DFT results

Compound & System & Method & Remark & Result \\
\hline
reaction Ru(EtCp)2* → Ru(EtCp)* + (EtCp)* on Ru(10-15) precovered with 1.2 (EtCp) per nm² & supercell area of 1.69 nm² & rev-vdW-DF2 & this method missed its lab check on clean surfaces' barriers; an adsorbed state may be short-lived & activation barrier from the adsorbed reactant 0.03 eV \\
C–K pair (neutral atoms, isolated) & lowest-lying state found, central collision (b = 0), energy in the centre-of-mass frame & scalar-relativistic r²SCAN & not checked against measurements & distance of closest approach (at 1000 eV) 0.3174 Å; distance of closest approach (at 3000 eV) 0.1883 Å \\
gaseous RhCl(PF3)2⁻ & doublet, anion of: chlorobis(trifluorophosphine)rhodium & ωB97X-D3(BJ) & - & zero-point energy 0.578 eV \\
bare Ru(0001) versus amorphous SiO2 with 4.1 OH per nm² & initial uptake of (ethylcyclopentadienyl)(pyrrolyl)ruthenium after the inhibitor acetylacetone (enol) (100 Pa; a full layer wherever it stays), precursor at 10 Pa & transition-state theory on optB88-vdW//r²SCAN+rVV10 (no better than guessing on published processes) & r2SCAN+rVV10 missed its lab check on sticking probabilities; first steps on ideal surfaces, not a film's selectivity; one patch of a glass that a learned potential made; the slab has a lower form; this approach missed its lab check on selectivity; uptake on Ru(0001) is rough; uptake on SiO2 is rough & log10 of the uptake rate on Ru(0001) over that on SiO2 (150 °C) -16.3; log10 of the uptake rate on Ru(0001) over that on SiO2 (350 °C) -10.7 \\
reaction Ta(N(CH3)2)4(NH2)* → Ta(HN(CH3)2)(N(CH3)2)3(NH)* on N-terminated ε-TaN(10-11) & - & harmonic transition-state theory on rev-vdW-DF2 & this method missed its lab check on barriers & log10 of the forward rate constant in s⁻¹ (200 °C) 2.7; log10 of the forward rate constant in s⁻¹ (300 °C) 4.4; log10 of the forward rate constant in s⁻¹ (400 °C) 5.6; log10 of the backward rate constant in s⁻¹ (300 °C) 1.2 \\
rutile TiO$_2$ & (001) film strained to 50% of the lattice mismatch with SnO$_2$, space group I$\bar{4}$, ideal rutile axes with a ≤ b & PBEsol & not checked against measurements & lattice constant a 4.681 Å; lattice constant b 4.681 Å; lattice constant c 2.912 Å; volume per formula unit 31.90 Å³ \\
Ti in place of one Ru atom in the top plane of the Al/Ru-terminated RuAl(110) surface & - & RPBE on rescaled rev-vdW-DF2 geometries & the same calculation in rev-vdW-DF2 missed its lab check on pure metals & substitution energy (Ti taken from solid Ti, Ru returned to solid Ru) -0.60 eV; segregation energy (from the like site 4.2 Å deep, negative if this site is favored) -0.55 eV \\
gas-phase reaction SiMe3(StBu) → SiMe3(SH) + Me2C=CH2 & - & PBE0-D3(BJ) & not checked against measurements & activation enthalpy at 298 K (one step) 216.7 kJ/mol; activation entropy at 298 K and 1 bar (one step) 22 J/(mol K) \\